With LAK ΔSCF on r²SCAN geometries, we obtain for an O atom (neighbours Ga at 1.87 Å (which has 5 O), Ga at 1.92 Å (3 O), Zn at 1.93 Å (4 O); 3.07 Å from the defect) at an O vacancy (charge 0; the missing O was bonded to 3 Ga; nearest metals Ga at 1.6 Å, Ga at 1.7 Å, Ga at 2.4 Å, Ga at 2.8 Å and Zn at 3.1 Å) in gallium zinc oxide (amorphous, 2 Ga per 1 Zn) (remark: not checked against measurements; a learned potential made the glass; includes a lasting rearrangement of the glass) an O 1s binding energy relative to the average for oxygen in the defect-free film of -1.17 eV.

Calculations on the (010) 180° domain wall in orthorhombic Pca21 ZrO2 (with the tetragonal pattern reversed and the polar layers in register, which is locally Pbca, strained across the polar axis by -1.5% along a and 0% along b) with r²SCAN+rVV10 (remark: not checked against measurements) yield a computed band gap Eg (of a single domain, on the supercell's k-mesh) of 4.4 eV, a computed band gap Eg (with the walls, on the supercell's k-mesh) of 4.4 eV, a ΔE_VBM relative to a single domain of -0.01 eV and a ΔEc relative to a single domain of -0.08 eV.

Calculations on tetrakis(dimethylamido)zirconium adsorbed on a full inhibitor layer of acetic acid (bound by AcOH + OH* → C2H3O2* + H2O; 3.4 per nm²) on a-SiO2 slab with 4.1 surface OH per nm² (1.45 nm² surface unit cell) with ωB97M-V//r²SCAN+rVV10 (remark: not checked against measurements; one patch of a glass that a learned potential made; the slab has a lower form) yield an E_ads of the molecule (negative = bound) of -1.18 eV.

Calculations on the aqueous equilibrium [RuOF4(H2O)] + HF ⇌ [RuOF4(HF)] + H2O with r²SCAN-D4/SMD//B3LYP-D4 with no outer waters (remark: not checked against measurements, and ωB97M-V/SMD's mean absolute error on binding constants is 8.1 log units) yield a common logarithm of the reaction equilibrium constant at 25 °C of -8.9.